DFT results

## ordered Hf$_{0.5}$Zr$_{0.5}$N (R$\bar{3}$m, No. 166)
r²SCAN, with independent particles results
film extinction coefficient at 365 nm: 0.79
n$_{film}$(365 nm): 0.80

## Sc$_{2}$WC$_{2}$ (C2/c, No. 15)
the bands' velocities (r²SCAN, with PBEsol's spin-orbit correction) results
Drude plasma energy at the r2SCAN level, with any correction for the spin-orbit interaction: 2.93 eV

## bismuth indate (Pna2$_{1}$, No. 33)
r²SCAN results
density ρ: 8.73 g/cm3
decomposition energy ΔE$_{d}$ (compound minus competing phases): 29 meV/atom
atomisation energy per atom: 4.18 eV per atom

## Mn2FeGe (F-43m)
time-dependent r²SCAN results
TDDFT principal electron energy-loss peak position: 21.0 eV

## RbPb$_{2}$Sn$_{2}$ (I4/mmm, No. 139)
r²SCAN+rVV10 results
formation enthalpy: -0.15 eV per atom

## LuZnGaO$_{4}$ (P2$_{1}$/m, No. 11)
r²SCAN results
net magnetic moment μ: 0.00 μB per atom

## Sn$_{2}$Te (Cmcm, No. 63)
optB86b-vdW results
formation enthalpy: -0.01 eV per atom

## CaTa$_{2}$N$_{3}$ (P6$_{3}$/mcm, No. 193), (0001) surface
r²SCAN results
surface energy γ: 1.97 J/m²

## LaZnPO (P4/nmm, No. 129)
r²SCAN results
r2SCAN-BTE κ$_{l}$ ∥ a at room temperature: 10.03 W m-1 K-1
b-axis κ$_{l}$ at room temperature obtained by solving the BTE with the r²SCAN functional: 10.03 W m-1 K-1
lattice thermal conductivity along [001] at room temperature obtained by solving the BTE with r2SCAN force constants: 3.74 W m-1 K-1
thermal-conductivity-weighted median phonon mean free path at room temperature from r2SCAN BTE calculations: 30.5 nm
Tr(κ$_{L}$)/3 of the isotopically pure material at room temperature (BTE, r2SCAN functional): 8.04 W m-1 K-1
r2SCAN BTE 4ph share of heat-carrying phonon scattering at room temperature: 7.0 %

## ScInS3 (Cmc21)
r²SCAN's bands fitted to HSE06's (with spin-orbit coupling) results
SOC-included HSE06 gap of the input bands: 2.79 eV

## Nb$_{2}$Cr$_{2}$C$_{3}$ (Cmcm, No. 63)
r²SCAN results
bulk modulus K: 217 GPa

## SmAlO3 (Pnma)
r²SCAN results
highest zone-centre vibrational wavenumber excluding the longitudinal-optical (LO) shift: 760 cm⁻¹
dS/dΩ of the strongest Raman line within 120–400 cm⁻¹: 79.5 10⁻⁹ per cm and steradian
peak area of the strongest Raman mode in the 120–400 cm⁻¹ region normalized to the area of the entire spectrum: 28 %
total Raman dS/dΩ (non-LO modes, 120–400 cm⁻¹): 218.0 10⁻⁹ per cm and steradian

## CaPdGa (Pnma, No. 62), spin-orbit: if heavy
r²SCAN results
line resistivity at 8 nm linewidth and 300 K (square cross-section, r2SCAN with any spin-orbit coupling correction): 35.2 uOhm cm

## strontium tellurate (Pbcn, No. 60)
HSE results
computed energy band gap: 4.36 eV

## Ag2Ga2TeS3 (C2)
DD-RSH-CAM with spin-orbit coupling results
computed energy band gap: 2.27 eV

## Mg2GeSiN4 (Pmn21)
Boltzmann equation in r²SCAN results
Wigner coherence term as a fraction of the total lattice thermal conductivity at room temperature (r2SCAN, Boltzmann transport): 0.38 %
anisotropy factor κ$_{lat}$(max)/κ$_{lat}$(min) at room temperature from the BTE with the r2SCAN meta-GGA: 1.67
worst-direction phonon thermal conductivity k$_{ph}$ at room temperature (Boltzmann transport, r2SCAN): 44.97 W m-1 K-1
r2SCAN BTE mode-averaged phonon linewidth normalized by frequency at room temperature: 0.41 %
directionally averaged lattice thermal conductivity κ$_{L}$ at room temperature from the r2SCAN phonon BTE: 63.43 W m-1 K-1